Computed values

Task: estimate the r²SCAN-D4/SMD//B3LYP-D4 with no outer waters result for the aqueous equilibrium [Al(C3H2O4)2(H2O)2]⁻ + C3H2O4²⁻ ⇌ [Al(C3H2O4)3]³⁻ + 2 H2O (ligand, in any protonation state: malonate) (remark: the same calculation in ωB97M-V/SMD missed its lab check; the method's mean absolute error on like measurements is 10.1 log units).
Answer: base-10 logarithm of the binding constant K at 25 °C 12.5

Q: What does ωB97X-D3(BJ) give for the gas-phase protolysis Sn(N(CH3)2)4 + HCl → Sn(N(CH3)2)3Cl + HN(CH3)2?
A: The distance between the Sn and N atoms of the reacting bond in the first reactant is 2.01 Å, the BO_Mayer(Sn–N) of the reacting bond in reactant 1 is 0.87, the q_Hirshfeld(Sn) in the first reactant is 0.66 e, the H–Cl bond length (reacting bond, second reactant) is 1.28 Å and the H–Cl Mayer bond order in the second reactant (reacting bond) is 0.99.